Nb5Al3, (101) film, about 11 Å thick, with Hf for the outermost Nb | r2SCAN meta-GGA | density of states N(E) averaged over approximately E_F ± 0.2 eV 0.837 states/eV per atom
trigonal Sr2NiCu3Si2 (space group P3m1), (11-20) surface, film thickness 4.1 Å | WC | density of states N(E) averaged over approximately E_F ± 0.2 eV 0.590 states/eV per atom
tetragonal Co4PtNi4 (space group I4/mmm) | r2SCAN meta-GGA | density of states N(E) averaged over approximately E_F ± 0.2 eV 0.837 states/eV per atom | spin polarization around the Fermi energy -66.12 % | maximum local spin moment 2.014 Bohr magnetons
L12 NbRu3 (space group Pm-3m) | SOGGA | density of states N(E) averaged over approximately E_F ± 0.2 eV 1.092 states/eV per atom | average v_F 4.857 10⁵ m/s
tetragonal LaRuNAs (space group P4/nmm), (100) surface, film thickness 6.1 Å | MVS | density of states N(E) averaged over approximately E_F ± 0.2 eV 0.489 states/eV per atom
trigonal Rh2Pt (space group P-3m1), (0001) surface, film thickness 6.6 Å | WC | density of states N(E) averaged over approximately E_F ± 0.2 eV 2.080 states/eV per atom
MnFeAl2, (110) film, about 8 Å thick, with V for the outermost Al | DFT (PBEsol) (remark: doubtful) | density of states N(E) averaged over approximately E_F ± 0.2 eV 1.156 states/eV per atom | spin polarization around the Fermi energy -33.26 % | maximum local spin moment 2.685 Bohr magnetons
NiAs-type NbS, (11-20) surface, film thickness 9.8 Å | r2SCAN meta-GGA | density of states N(E) averaged over approximately E_F ± 0.2 eV 0.759 states/eV per atom
rhombohedral Co3Ni (space group R-3m), (11-20) surface, film thickness 4.9 Å | vdW-DF-C09 | density of states N(E) averaged over approximately E_F ± 0.2 eV 1.220 states/eV per atom | spin polarization around the Fermi energy -74.91 % | maximum local spin moment 1.837 Bohr magnetons
Sc3Zr2N4 (space group R-3m), (10-11) surface, 11.0 Å film | r2SCAN+SOC | density of states N(E) averaged over approximately E_F ± 0.2 eV 0.468 states/eV per atom
Ti2PtAgAl2 (space group P-6m2), (11-20) surface, 6.6 Å film | optB88-vdW | density of states N(E) averaged over approximately E_F ± 0.2 eV 1.024 states/eV per atom
orthorhombic Mg2Au3Ag3 (space group Immm) | optB88-vdW | density of states N(E) averaged over approximately E_F ± 0.2 eV 0.289 states/eV per atom
tetragonal Ti2Al3 (space group P4/m), (110) surface, film thickness 13.3 Å | r2SCAN meta-GGA | density of states N(E) averaged over approximately E_F ± 0.2 eV 0.763 states/eV per atom
rhombohedral YTi6Sn4 (space group R-3m), (10-11) surface, film thickness 14.5 Å | r2SCAN meta-GGA | density of states N(E) averaged over approximately E_F ± 0.2 eV 1.112 states/eV per atom
tetragonal TaPd5Zn4 (space group P4/mmm), (110) surface, film thickness 8.0 Å | HSE06 hybrid DFT | density of states N(E) averaged over approximately E_F ± 0.2 eV 0.373 states/eV per atom
MgRh2, (10-10)-oriented slab, approximately 13 Å thick, with Al on the outermost Mg sites | HSE06 hybrid DFT | density of states N(E) averaged over approximately E_F ± 0.2 eV 0.389 states/eV per atom
Ta5Nb4Pt, (110)-oriented slab, approximately 9 Å thick, {110} in cubic notation | DFT (PBEsol) | density of states N(E) averaged over approximately E_F ± 0.2 eV 1.057 states/eV per atom
tetragonal Zr5MoRh4 (space group P4/mmm) | DFT (PBEsol) | density of states N(E) averaged over approximately E_F ± 0.2 eV 0.797 states/eV per atom
tetragonal FePd2Zn (space group P4/mmm), (110) surface, film thickness 5.9 Å | DFT (PBEsol) | density of states N(E) averaged over approximately E_F ± 0.2 eV 0.648 states/eV per atom | spin polarization around the Fermi energy -57.80 % | maximum local spin moment 3.261 Bohr magnetons
CoSn2 (space group I4/mcm), (101) surface, 8.2 Å film | DFT (PBEsol) | density of states N(E) averaged over approximately E_F ± 0.2 eV 0.697 states/eV per atom
CaZn2Al2 (space group P4/nmm) | DFT (PBEsol) (remark: doubtful) | density of states N(E) averaged over approximately E_F ± 0.2 eV 0.333 states/eV per atom
ScZr2Co, (100) film, about 9 Å thick (on the ordered crystal's own axes), with Ni for the outermost Co | HSE06 hybrid DFT (remark: doubtful: a missing or small moment may come from starting with too little spin, or none) | density of states N(E) averaged over approximately E_F ± 0.2 eV 0.789 states/eV per atom
orthorhombic Ti3Rh (space group Cmcm) | r2SCAN+SOC | density of states N(E) averaged over approximately E_F ± 0.2 eV 0.839 states/eV per atom
orthorhombic MnCoGe, (001) surface, film thickness 14.0 Å | HSE06 hybrid DFT | density of states N(E) averaged over approximately E_F ± 0.2 eV 0.228 states/eV per atom | spin polarization around the Fermi energy 22.22 % | maximum local spin moment 3.907 Bohr magnetons